Relaxed structures from a DFT study of Cr on Si's site at the Si core of the 90° Shockley partial in SiC (F-43m)

They can include metastable forms and reference structures, such as a clean host or a free molecule. Learned potentials proposed many of the starting structures, and made any amorphous part.

The defect in the dipole's cell (C288CrSi287, charge +3, net moment 1 μB), relaxed in r2SCAN:
576
Lattice="15.0888 -15.1411 0.0158 16.9147 15.1411 -0.0209 0 0 12.3218" pbc="T T T"
Si 17.45 -12.266 0.014
C 12.055 -10.42 0.011
C 17.394 -10.388 0.009
Si 13.835 -9.781 0.01
C 8.445 -7.886 0.017
C 13.825 -7.886 0.006
Si 15.607 -7.254 0.005
C 20.928 -5.372 0.005
Si 22.702 -4.778 0.021
Si 6.65 -4.662 0.008
C 22.755 -2.896 0.021
C 27.853 -2.917 0.006
Si 2.897 -2.19 0.014
C 2.644 -0.301 0.033
Si 0.814 0.33 0.005
C 27.269 2.155 0.004
Si 29.044 2.826 -0.006
Si 12.772 2.864 -0.005
C 12.831 4.733 0
C 18.146 4.738 -0.003
C 23.546 4.682 0.027
Si 25.35 5.322 0.004
Si 14.612 5.366 -0.002
Si 19.95 5.361 0.002
C 9.34 7.245 -0.001
C 14.629 7.245 0.003
C 19.976 7.268 0
Si 11.106 7.857 0.018
Si 16.4 7.886 -0.002
Si 21.771 7.9 0.006
C 11.086 9.716 0.046
C 16.372 9.775 -0.006
C 21.77 9.829 -0.004
Si 12.833 10.357 0.004
Si 18.139 10.411 -0.008
C 18.054 12.304 -0.014
Si 14.479 12.907 -0.018
Si 23.54 2.754 0.063
Si 24.527 -2.321 0.169
C 25.059 -0.499 0.606
C 26.595 -0.494 1.315
C 13.057 -12.937 1.546
C 14.74 -10.406 1.55
C 20.029 -10.356 1.536
Si 16.502 -9.764 1.55
C 11.133 -7.896 1.549
C 16.492 -7.881 1.545
C 21.774 -7.867 1.541
Si 12.932 -7.264 1.548
Si 18.26 -7.243 1.544
C 12.97 -5.359 1.545
C 18.292 -5.364 1.541
C 7.563 -5.291 1.549
Si 9.389 -4.706 1.531
Si 14.776 -4.735 1.542
Si 20.067 -4.744 1.543
C 20.147 -2.863 1.535
C 9.455 -2.79 1.507
C 14.875 -2.84 1.539
Si 21.924 -2.267 1.55
Si 11.329 -2.194 1.525
Si 16.694 -2.206 1.533
C 22.166 -0.378 1.484
C 11.59 -0.298 1.513
C 16.913 -0.318 1.516
Si 13.426 0.332 1.519
Si 18.749 0.314 1.492
Si 30.18 0.312 1.511
Si 3.508 0.384 1.539
Si 8.368 0.536 1.543
C 3.259 2.246 1.535
C 13.603 2.211 1.53
C 18.945 2.202 1.523
C 8.389 2.342 1.531
Si 15.403 2.849 1.53
Si 20.787 2.806 1.529
Si 4.972 2.918 1.521
Si 10.174 2.924 1.542
C 15.479 4.733 1.537
C 20.84 4.713 1.54
C 26.243 4.662 1.538
C 10.2 4.77 1.537
Si 6.685 5.429 1.519
Si 11.976 5.374 1.543
Si 17.269 5.371 1.536
C 17.293 7.263 1.538
C 22.67 7.256 1.548
Si 13.747 7.871 1.544
Si 19.078 7.897 1.538
C 13.719 9.747 1.546
C 19.062 9.801 1.533
Si 15.47 10.395 1.534
Si 20.845 10.445 1.536
C 15.385 12.282 1.522
Si 17.123 12.931 1.523
C 16.908 14.823 1.519
Si 14.813 -12.292 1.552
Si 11.131 -9.814 1.553
Si 23.546 -7.281 1.55
Si 7.547 -7.241 1.557
C 23.545 -5.439 1.557
Si 25.296 -4.833 1.623
C 3.875 -2.784 1.551
Si 26.971 -2.328 1.553
Si 5.668 -2.117 1.576
C 5.445 -0.231 1.63
Si 26.267 2.722 1.551
Si 22.651 5.326 1.565
C 11.984 7.234 1.554
C 25.268 -2.993 1.714
C 24.38 2.107 1.654
Si 23.917 0.233 1.866
C 9.063 -0.3 3.012
C 19.533 -0.332 3.05
C 29.29 -0.337 3.01
Si 21.334 0.271 3.014
Si 27.405 0.263 2.961
C 15.721 -12.924 3.09
Si 17.46 -12.274 3.097
C 12.052 -10.427 3.09
C 17.395 -10.396 3.09
Si 13.833 -9.786 3.088
Si 19.142 -9.745 3.087
C 8.443 -7.888 3.096
C 13.825 -7.89 3.086
C 19.131 -7.879 3.084
Si 10.242 -7.254 3.09
Si 15.608 -7.256 3.085
Si 20.892 -7.257 3.083
C 15.646 -5.366 3.081
C 20.904 -5.406 3.084
C 10.269 -5.328 3.086
Si 22.671 -4.837 3.09
Si 6.661 -4.656 3.098
Si 12.088 -4.723 3.085
Si 17.433 -4.732 3.08
C 22.677 -3.014 3.086
C 27.857 -2.902 3.1
C 12.168 -2.813 3.088
C 17.531 -2.845 3.074
C 6.672 -2.676 3.103
Si 2.896 -2.191 3.085
Si 8.598 -2.158 3.059
Si 14.02 -2.205 3.08
Si 19.324 -2.219 3.073
C 2.679 -0.296 3.078
C 14.23 -0.314 3.072
Si 0.841 0.332 3.066
Si 16.075 0.326 3.063
Si 10.833 0.358 3.072
C 10.991 2.232 3.068
C 16.257 2.21 3.067
C 21.648 2.159 3.092
C 27.245 2.161 3.063
C 5.805 2.377 3.09
Si 18.073 2.843 3.066
Si 29.033 2.815 3.06
Si 12.775 2.861 3.072
Si 7.538 3.011 3.072
C 12.835 4.733 3.081
C 18.148 4.736 3.073
C 23.542 4.681 3.127
C 7.567 4.836 3.062
Si 25.35 5.319 3.085
Si 9.336 5.413 3.076
Si 14.614 5.367 3.078
Si 19.951 5.358 3.079
C 14.629 7.245 3.082
C 9.339 7.257 3.08
C 19.978 7.267 3.078
Si 11.11 7.853 3.099
Si 16.4 7.886 3.078
Si 21.773 7.901 3.085
C 11.096 9.701 3.127
C 16.372 9.775 3.074
C 21.774 9.832 3.076
Si 12.833 10.36 3.092
Si 18.138 10.411 3.072
C 18.053 12.305 3.061
Si 14.474 12.916 3.054
Si 6.004 0.544 3.239
Si 23.528 2.755 3.183
Si 24.359 -2.344 3.265
C 23.842 -0.511 3.729
Si 8.112 0.543 4.341
C 22.299 -0.498 4.4
C 26.738 -0.381 4.545
C 13.043 -12.941 4.622
Si 14.808 -12.3 4.628
C 14.736 -10.411 4.629
C 20.025 -10.346 4.642
Si 11.15 -9.793 4.631
Si 16.499 -9.769 4.629
C 11.144 -7.885 4.628
C 16.489 -7.885 4.626
C 21.775 -7.861 4.627
Si 12.937 -7.259 4.625
Si 23.547 -7.27 4.637
Si 7.545 -7.248 4.638
Si 18.257 -7.247 4.624
C 12.975 -5.358 4.62
C 18.288 -5.371 4.622
C 23.547 -5.422 4.642
C 7.557 -5.31 4.636
Si 20.061 -4.757 4.622
Si 9.373 -4.696 4.633
Si 14.778 -4.734 4.62
C 20.134 -2.886 4.617
C 3.83 -2.825 4.624
C 9.413 -2.757 4.641
C 14.879 -2.84 4.615
Si 21.908 -2.324 4.608
Si 26.966 -2.271 4.629
Si 5.596 -2.158 4.635
Si 11.299 -2.184 4.643
Si 16.695 -2.205 4.613
C 16.904 -0.317 4.605
Si 13.435 0.344 4.625
Si 18.726 0.319 4.593
Si 30.161 0.309 4.567
C 3.254 2.236 4.63
C 13.614 2.219 4.614
C 18.931 2.207 4.61
C 8.422 2.346 4.579
Si 20.766 2.82 4.616
Si 26.338 2.802 4.636
Si 4.959 2.938 4.635
Si 10.179 2.925 4.596
Si 15.414 2.852 4.61
C 15.483 4.735 4.617
C 20.832 4.72 4.624
C 26.278 4.707 4.621
C 10.209 4.775 4.61
Si 22.643 5.335 4.647
Si 6.685 5.434 4.61
Si 11.981 5.381 4.622
Si 17.271 5.368 4.615
C 11.987 7.239 4.636
C 17.29 7.258 4.617
C 22.664 7.257 4.63
Si 13.751 7.872 4.624
Si 19.072 7.887 4.618
C 13.724 9.744 4.625
C 19.047 9.784 4.612
Si 15.471 10.398 4.613
Si 20.824 10.419 4.614
C 15.385 12.288 4.599
Si 17.125 12.932 4.599
C 16.914 14.825 4.58
Si 25.306 -4.82 4.681
C 25.283 -2.971 4.737
C 5.21 -0.282 4.708
C 11.553 -0.284 4.66
Si 3.437 0.351 4.652
C 24.555 2.141 4.739
Si 24.989 0.259 4.952
C 7.892 -0.281 6.022
Si 21.507 0.263 6.043
Si 8.346 -2.169 6.119
Si 19.336 -2.216 6.148
C 19.618 -0.334 6.095
C 29.372 -0.34 6.123
Si 16.079 0.326 6.144
Si 27.571 0.262 6.078
C 21.68 2.159 6.134
Si 7.573 2.973 6.121
C 7.573 4.811 6.14
Si 9.34 5.407 6.149
C 18.046 12.301 6.146
Si 14.48 12.908 6.141
C 15.712 -12.926 6.173
Si 17.45 -12.274 6.177
C 12.056 -10.422 6.171
C 17.393 -10.392 6.172
Si 13.835 -9.783 6.17
Si 19.139 -9.728 6.171
C 8.444 -7.889 6.178
C 13.826 -7.888 6.166
C 19.136 -7.861 6.168
Si 10.244 -7.259 6.168
Si 15.608 -7.254 6.165
Si 20.903 -7.236 6.167
C 15.647 -5.364 6.161
C 20.928 -5.37 6.167
C 10.276 -5.339 6.159
Si 22.703 -4.777 6.181
Si 6.61 -4.709 6.173
Si 12.095 -4.733 6.16
Si 17.434 -4.73 6.16
C 22.755 -2.895 6.181
C 27.854 -2.915 6.166
C 6.547 -2.801 6.171
C 12.19 -2.831 6.156
C 17.535 -2.841 6.153
Si 2.887 -2.2 6.172
Si 14.032 -2.208 6.155
C 2.64 -0.307 6.193
C 14.258 -0.317 6.152
Si 0.816 0.327 6.164
Si 6.056 0.394 6.201
Si 10.958 0.507 6.224
C 16.258 2.211 6.152
C 27.269 2.155 6.164
C 5.873 2.27 6.156
C 11.034 2.331 6.151
Si 18.071 2.845 6.15
Si 23.539 2.753 6.223
Si 29.044 2.824 6.154
Si 12.817 2.902 6.153
C 18.145 4.735 6.158
C 23.545 4.68 6.188
C 12.852 4.759 6.162
Si 25.349 5.32 6.165
Si 14.626 5.38 6.159
Si 19.946 5.354 6.163
C 9.34 7.251 6.158
C 14.634 7.254 6.164
C 19.967 7.255 6.161
Si 11.107 7.861 6.178
Si 16.402 7.889 6.158
Si 21.757 7.882 6.167
C 11.087 9.719 6.206
C 16.37 9.776 6.155
C 21.74 9.792 6.158
Si 12.834 10.359 6.164
Si 18.135 10.408 6.152
Si 24.527 -2.32 6.329
C 25.06 -0.498 6.766
Si 8.703 0.546 7.443
C 26.596 -0.493 7.475
C 9.411 -2.739 7.634
C 22.165 -0.378 7.645
C 8.433 2.343 7.65
C 13.055 -12.938 7.707
Si 14.81 -12.294 7.711
C 14.738 -10.407 7.71
C 20.03 -10.362 7.701
Si 11.131 -9.816 7.712
Si 16.499 -9.764 7.709
C 11.134 -7.899 7.708
C 16.491 -7.881 7.706
C 21.774 -7.87 7.703
Si 12.933 -7.267 7.706
Si 23.546 -7.28 7.711
Si 7.546 -7.247 7.72
Si 18.258 -7.241 7.706
C 12.973 -5.363 7.701
C 18.292 -5.362 7.702
C 23.545 -5.439 7.718
C 7.556 -5.306 7.709
Si 9.372 -4.688 7.679
Si 14.778 -4.737 7.7
Si 20.067 -4.743 7.705
C 20.148 -2.862 7.697
C 3.841 -2.81 7.718
C 14.88 -2.841 7.696
Si 21.925 -2.267 7.711
Si 26.971 -2.328 7.714
Si 5.622 -2.165 7.727
Si 11.32 -2.189 7.677
Si 16.698 -2.205 7.692
C 11.658 -0.304 7.719
C 16.918 -0.317 7.676
Si 13.475 0.341 7.698
Si 18.753 0.315 7.652
Si 30.177 0.311 7.671
Si 3.467 0.358 7.729
C 3.264 2.236 7.701
C 13.621 2.22 7.694
C 18.946 2.201 7.685
Si 26.267 2.721 7.712
Si 20.787 2.805 7.691
Si 4.976 2.92 7.681
Si 15.416 2.855 7.695
Si 10.194 2.963 7.694
C 15.484 4.736 7.699
C 20.839 4.71 7.701
C 26.242 4.661 7.7
C 10.212 4.798 7.698
Si 22.65 5.323 7.727
Si 6.688 5.425 7.678
Si 11.986 5.389 7.704
Si 17.271 5.37 7.698
C 11.988 7.245 7.715
C 22.667 7.249 7.71
C 17.29 7.26 7.699
Si 13.75 7.877 7.706
Si 19.072 7.89 7.699
C 13.72 9.751 7.708
C 19.049 9.789 7.696
Si 15.47 10.396 7.696
Si 20.827 10.424 7.696
C 15.383 12.281 7.684
Si 17.12 12.929 7.684
C 16.902 14.821 7.678
Si 25.296 -4.832 7.784
C 5.373 -0.265 7.777
C 24.379 2.107 7.815
C 25.268 -2.992 7.875
Si 23.918 0.233 8.027
C 8.989 -0.257 9.107
Si 27.404 0.263 9.122
C 17.392 -10.394 9.249
Si 13.832 -9.786 9.249
Si 19.14 -9.745 9.245
C 13.825 -7.891 9.246
C 19.131 -7.879 9.244
Si 10.242 -7.254 9.243
Si 15.607 -7.256 9.245
Si 20.892 -7.26 9.244
C 15.647 -5.366 9.241
C 20.904 -5.408 9.245
C 10.27 -5.325 9.228
Si 12.092 -4.729 9.237
Si 17.433 -4.731 9.241
C 22.677 -3.015 9.247
C 12.177 -2.823 9.229
C 17.532 -2.844 9.235
Si 14.029 -2.208 9.234
Si 19.325 -2.218 9.234
Si 8.58 -2.137 9.205
C 14.258 -0.317 9.244
C 19.534 -0.331 9.212
C 29.288 -0.338 9.172
Si 0.819 0.329 9.233
Si 16.09 0.326 9.229
Si 21.334 0.271 9.176
Si 10.829 0.366 9.237
C 10.992 2.242 9.223
C 16.261 2.211 9.233
C 27.244 2.161 9.224
C 5.835 2.337 9.238
Si 18.076 2.843 9.23
Si 29.031 2.814 9.221
Si 12.779 2.863 9.234
Si 7.571 2.983 9.201
C 12.837 4.735 9.241
C 18.149 4.736 9.236
C 7.572 4.816 9.214
Si 25.35 5.318 9.248
Si 9.338 5.415 9.235
Si 14.615 5.367 9.239
Si 19.952 5.357 9.241
C 14.629 7.245 9.243
C 9.338 7.258 9.243
C 19.977 7.265 9.239
Si 16.399 7.885 9.24
Si 21.772 7.898 9.245
C 16.369 9.772 9.237
C 21.771 9.827 9.236
Si 18.133 10.407 9.234
C 18.044 12.299 9.227
Si 14.473 12.916 9.216
C 15.716 -12.924 9.25
Si 17.453 -12.27 9.253
C 12.051 -10.428 9.25
C 8.444 -7.889 9.258
Si 22.671 -4.838 9.251
Si 6.658 -4.662 9.253
C 27.856 -2.903 9.262
C 6.661 -2.684 9.25
Si 2.882 -2.198 9.253
C 2.64 -0.303 9.255
C 21.649 2.159 9.254
Si 23.529 2.755 9.345
C 23.542 4.68 9.289
Si 11.11 7.854 9.261
C 11.095 9.702 9.289
Si 12.833 10.361 9.254
Si 24.359 -2.344 9.427
Si 5.93 0.516 9.369
C 23.842 -0.511 9.89
C 22.299 -0.498 10.562
Si 8.214 0.561 10.588
C 26.737 -0.381 10.707
Si 30.155 0.309 10.732
C 8.424 2.369 10.734
C 16.903 14.826 10.748
C 13.041 -12.941 10.783
Si 14.805 -12.298 10.789
C 14.735 -10.409 10.79
C 20.027 -10.354 10.789
Si 11.149 -9.792 10.791
Si 16.498 -9.766 10.789
C 11.143 -7.883 10.785
C 16.488 -7.883 10.786
C 21.777 -7.869 10.786
Si 12.937 -7.259 10.785
Si 23.547 -7.273 10.8
Si 7.547 -7.243 10.8
Si 18.256 -7.247 10.784
C 12.975 -5.359 10.778
C 18.287 -5.371 10.782
C 23.547 -5.424 10.805
C 7.566 -5.297 10.793
Si 20.061 -4.758 10.782
Si 25.305 -4.821 10.843
Si 9.387 -4.702 10.777
Si 14.778 -4.735 10.78
C 20.134 -2.887 10.778
C 3.837 -2.823 10.791
C 9.451 -2.777 10.761
C 14.88 -2.842 10.775
Si 21.907 -2.324 10.769
Si 26.965 -2.272 10.791
Si 5.608 -2.16 10.773
Si 11.324 -2.2 10.778
Si 16.696 -2.205 10.775
C 5.152 -0.307 10.776
C 11.565 -0.304 10.791
C 16.91 -0.317 10.772
Si 13.428 0.334 10.783
Si 18.729 0.319 10.757
Si 3.399 0.374 10.816
C 3.249 2.247 10.78
C 13.601 2.211 10.777
C 18.932 2.207 10.773
Si 15.406 2.848 10.775
Si 20.767 2.821 10.779
Si 26.338 2.802 10.797
Si 4.967 2.926 10.793
Si 10.176 2.932 10.756
C 15.479 4.732 10.779
C 20.834 4.723 10.786
C 26.278 4.707 10.783
C 10.21 4.778 10.771
Si 22.644 5.338 10.809
Si 6.689 5.422 10.765
Si 11.979 5.379 10.783
Si 17.269 5.367 10.778
C 11.987 7.237 10.797
C 17.29 7.257 10.779
C 22.667 7.263 10.791
Si 13.75 7.87 10.785
Si 19.074 7.889 10.779
C 13.723 9.742 10.787
C 19.052 9.786 10.774
Si 15.47 10.397 10.775
Si 20.83 10.423 10.775
C 15.382 12.287 10.763
Si 17.122 12.932 10.764
C 25.282 -2.972 10.899
C 24.555 2.141 10.901
Si 24.988 0.259 11.113
C 8.714 -0.241 12.24
Cr 6.26 0.305 12.211
Si 21.507 0.263 12.205
Si 27.57 0.262 12.241
C 15.713 -12.923 12.332
Si 19.142 -9.731 12.327
C 19.137 -7.863 12.325
Si 10.246 -7.259 12.327
Si 20.903 -7.239 12.325
C 15.645 -5.363 12.323
C 10.28 -5.343 12.317
Si 12.098 -4.734 12.32
Si 17.433 -4.731 12.322
C 12.194 -2.834 12.314
C 17.534 -2.842 12.316
C 6.644 -2.672 12.322
Si 8.541 -2.167 12.294
Si 14.033 -2.21 12.315
Si 19.335 -2.216 12.309
C 14.252 -0.32 12.312
C 19.618 -0.334 12.258
C 29.37 -0.34 12.288
Si 16.071 0.323 12.306
Si 10.805 0.408 12.313
C 16.254 2.21 12.314
C 21.681 2.16 12.295
C 5.853 2.28 12.303
C 10.966 2.256 12.31
Si 18.068 2.846 12.312
Si 7.551 2.966 12.285
C 7.572 4.807 12.305
Si 9.338 5.399 12.312
